Simulation summary

- CuMg<sub>4</sub>Ni in P6<sub>2</sub>22: PBE enthalpy of formation -0.15 eV per atom
- N<sub>3</sub>Nb<sub>2</sub>Ta in C2/m: r2SCAN enthalpy of formation -1.13 eV per atom
- C<sub>5</sub>Ge<sub>2</sub>Pb<sub>5</sub> in P3m1: MACE-MPA-0 (machine-learned potential) (remark: doubtful: it includes the strain energy of another functional's geometry) enthalpy of formation 1.36 eV per atom
- N<sub>3</sub>Nb<sub>2</sub>Ti in I4/mmm: PET-MAD-S 1.6 (machine-learned potential) enthalpy of formation -1.44 eV per atom
- O<sub>9</sub>SnSr<sub>3</sub>Zr<sub>2</sub> in P4/mmm: SevenNet-l3i5 (machine-learned potential) enthalpy of formation -2.86 eV per atom
- Ba<sub>3</sub>O<sub>7</sub>OsZr in I4mm: PBEsol enthalpy of formation -2.61 eV per atom
- LiMnO<sub>4</sub>Y in Pnma: PBE+U enthalpy of formation -2.59 eV per atom
- NiS<sub>6</sub>Sr<sub>2</sub>W in Fm-3m: PBE enthalpy of formation -0.84 eV per atom
- CuLiS in P-42m: PBEsol enthalpy of formation -0.73 eV per atom
- Co<sub>3</sub>Li<sub>2</sub>O<sub>8</sub>V in R-3m: PBE enthalpy of formation -1.64 eV per atom
- ordered Ge<sub>0.8</sub>Si<sub>0.2</sub> in C2/m: PBE (remark: doubtful: it includes the strain energy of another functional's geometry) enthalpy of formation 0.03 eV per atom
- N<sub>3</sub>NbTaTi in Imm2: LAK enthalpy of formation -1.28 eV per atom
- ordered HfSn<sub>0.5</sub>Si<sub>0.25</sub>Ge<sub>0.25</sub>O<sub>4</sub> in P-4m2: MACE-MPA-0+D3(BJ) (machine-learned potential) enthalpy of formation -2.83 eV per atom
- AsGeKO in R3m: PBEsol enthalpy of formation -0.34 eV per atom
- Al<sub>2</sub>CoRu in P4/mmm: PBEsol enthalpy of formation -0.61 eV per atom
- Sn3SiGe2O12 in P2: PBE enthalpy of formation -1.62 eV per atom
- LiCaBi in F-43m: LDA enthalpy of formation -0.77 eV per atom
- AlC<sub>2</sub>Nb<sub>3</sub> in P6<sub>3</sub>/mmc: PBEsol enthalpy of formation -0.64 eV per atom
- N<sub>2</sub>TiW in P-6m2: PBE enthalpy of formation -1.01 eV per atom
- O<sub>8</sub>Si<sub>3</sub>Ti in P-3m1, ordered P3m1 structure with 20% unlike-atom pairs: PBEsol enthalpy of formation -2.85 eV per atom
- CdSbTe<sub>3</sub> in C2/m: PBE+D3(BJ) enthalpy of formation 0.01 eV per atom
- GeHfO<sub>8</sub>Zr<sub>2</sub> in I-4: PBE enthalpy of formation -3.02 eV per atom
- SrInGe in Pnma: PBE+D3(BJ) enthalpy of formation -0.51 eV per atom
- ordered CuIn<sub>0.5</sub>Al<sub>0.5</sub>O<sub>2</sub> in P-3m1: PBEsol enthalpy of formation -1.55 eV per atom
- AsGa<sub>5</sub>InSb<sub>5</sub> in Cm: TPSS (remark: doubtful: it includes the strain energy of another functional's geometry) enthalpy of formation -0.13 eV per atom
- BiSbTe3 in C2: WC enthalpy of formation -0.06 eV per atom
- FISr in P6<sub>3</sub>/mmc: PBE enthalpy of formation -2.84 eV per atom
- FeInLi<sub>2</sub>O<sub>4</sub> in I-4m2: LDA enthalpy of formation -1.88 eV per atom
- KNaMnSb in P21/m: PBE enthalpy of formation -0.06 eV per atom
- AgLiSe in P4/mmm: PBE enthalpy of formation -0.45 eV per atom
- MoMnO4 in Cmmm: rVV10 (remark: doubtful: it includes the strain energy of another functional's geometry) enthalpy of formation -2.03 eV per atom [expt.: MoMnO4 (C2/m): formation enthalpy -284.8 kcal/mol, or -2.058 eV/atom (298 K, solution calorimetry)]
- Be<sub>2</sub>BiI in P3m1: PET-OMat-S+D3(BJ) (machine-learned potential) enthalpy of formation 0.28 eV per atom